r²SCAN gives Sr3Ni4Cu4 (space group I-43m) an interband imaginary permittivity ε″ at 0.5 eV of 27, an interband imaginary permittivity ε″ at 0.75 eV of 60, an interband imaginary permittivity ε″ at 1 eV of 64, an interband imaginary permittivity ε″ at 1.25 eV of 45, an interband imaginary permittivity ε″ at 1.5 eV of 24 and an interband imaginary permittivity ε″ at 2 eV of 16.
r²SCAN predicts that La2Mg4IrPd (space group Amm2) has an interband imaginary permittivity ε″ at 3 eV of 12 and an interband imaginary permittivity ε″ at 5 eV of 5.0.